Calculated properties

| Crystal | Space group | Case | Method | Remark | Threshold defect concentration (lowering the lattice thermal conductivity at 300 K by 10%) [cm⁻³] | Threshold defect concentration (lowering the lattice thermal conductivity at 300 K by 50%) [cm⁻³] |
|---|---|---|---|---|---|---|
| zinc-blende BP | - | Ge_B defect, charge +1, no free-carrier scattering | HSE06 (partly with r²SCAN force constants) + T-matrix and Boltzmann transport | the same calculation in r2SCAN missed its lab check on dopants that give free carriers; from a small supercell, whose images affect the defect strongly | 1.4e+18 | 3.5e+19 |
| 3C-SiC | F-43m, #216 | N_i defect, neutral, 1 unpaired electron | PBEsol (partly with r²SCAN force constants) + T-matrix and Boltzmann transport | the same calculation in r2SCAN missed its lab check; leaves out scattering by the defect's spin or reorientation; may not be converged in the phonon mesh; from a small supercell, whose images affect the defect strongly; rough, as its distortion may be an artifact of one k-point | 2.5e+18 | 5.5e+19 |
| diamond (C) | - | Y_C defect, charge -1, no free-carrier scattering | r²SCAN + T-matrix and Boltzmann transport | this method missed its lab check on dopants that give free carriers | 1.2e+18 | 1.5e+19 |
| cubic MgO | Fm-3m, #225 | Sn_Mg defect, charge +2, no free-carrier scattering | PBEsol (partly with r²SCAN force constants) + T-matrix and Boltzmann transport | the same calculation in r2SCAN missed its lab check on dopants that give free carriers; the defect's scattering is probably a little low | 2.1e+19 | 3.1e+20 |
| zinc-blende BAs | - | Fe_B defect, neutral, 1 unpaired electron | HSE06 (partly with r²SCAN force constants) + T-matrix and Boltzmann transport | the same calculation in r2SCAN missed its lab check; leaves out scattering by the defect's spin or reorientation; rough, as its spin state depends on the k-points | 2.9e+17 | 3e+18 |
| α-Al2O3 | - | Y_Al defect, neutral, averaged over directions | r²SCAN + T-matrix and Boltzmann transport | this method missed its lab check | 1.9e+19 | 3.6e+20 |
| BN | F-43m | P on N's site, neutral | PBEsol (partly with r²SCAN force constants) + T-matrix and Boltzmann transport | the same calculation in r2SCAN missed its lab check | 1e+19 | 2e+20 |
| wurtzite AlN | P6_3mc, #186 | H_i defect, charge +1, no free-carrier scattering, averaged over directions | HSE06 (partly with r²SCAN force constants) + T-matrix and Boltzmann transport | the same calculation in r2SCAN missed its lab check on dopants that give free carriers; the defect's scattering is probably a little low; rough, as an atom is too loosely held to be harmonic | 2.3e+18 | 5.3e+19 |